| Compound | Symmetry | Functional | Result |
|---|---|---|---|
| TiP₂O₆F₂ | P3̄ | rVV10 | elastic constant C33 27.66 GPa; elastic constant C44 20.41 GPa |
| Co₂PbGe₂ | P3̄m1 | GGA-PBEsol | elastic constant C33 319.0 GPa; elastic constant C44 42.52 GPa; polycrystalline Poisson's ratio ν (Hill average) 0.418; vL (polycrystal) 3.922 km/s; vt (polycrystal) 1.473 km/s; Debye temperature derived from elastic moduli 198.1 K |
| CsPtO6I | P312 | GGA-PBEsol | elastic constant C33 56.01 GPa; elastic constant C44 11.71 GPa; polycrystalline Poisson's ratio ν (Hill average) 0.317; vL (polycrystal) 3.867 km/s; vt (polycrystal) 2.004 km/s; Debye temperature derived from elastic moduli 256.6 K |
| HgAg₂SiS₄ | I4̄2m | GGA-PBEsol | elastic constant C33 85.03 GPa; elastic constant C44 22.80 GPa; polycrystalline Poisson's ratio ν (Hill average) 0.379; vL (polycrystal) 4.104 km/s; vt (polycrystal) 1.811 km/s; Debye temperature derived from elastic moduli 218.1 K |
| HfCoCuSi₂ | I4̄m2 | GGA-PBEsol | elastic constant C33 283.9 GPa; elastic constant C44 90.60 GPa; polycrystalline Poisson's ratio ν (Hill average) 0.314; vL (polycrystal) 5.688 km/s; vt (polycrystal) 2.963 km/s; Debye temperature derived from elastic moduli 415.5 K |
| Mg₂CoZn₃ | R3̄m | HISS | elastic constant C33 193.2 GPa; elastic constant C44 57.97 GPa; polycrystalline Poisson's ratio ν (Hill average) 0.260; vL (polycrystal) 5.346 km/s; vt (polycrystal) 3.046 km/s; Debye temperature derived from elastic moduli 408.7 K |
| La2Cu2GeGa | P-6m2 | GGA-PBEsol | elastic constant C33 80.82 GPa; elastic constant C44 31.42 GPa; isotropically averaged Drude plasma energy 3.151 eV; ħω_p,ab 3.558 eV; Drude ħω_p (c-axis component) 2.115 eV; direction-averaged ρλ 16.49 10⁻¹⁶ Ω m² |
| K₂AgOBr | P4/mmm | r²SCAN | elastic constant C33 135.4 GPa; elastic constant C44 13.46 GPa; polycrystalline Poisson's ratio ν (Hill average) 0.265; vL (polycrystal) 3.898 km/s; vt (polycrystal) 2.205 km/s; Debye temperature derived from elastic moduli 251.1 K |